Simulation summary

| compound | symmetry | system | method | average DOS within approximately ±0.4 eV of the Fermi level [states/eV per atom] |
|---|---|---|---|---|
| TaCuAl6 | P4/mmm | neutral Cu vacancy, 32-atom cell | r2SCAN | 0.489 |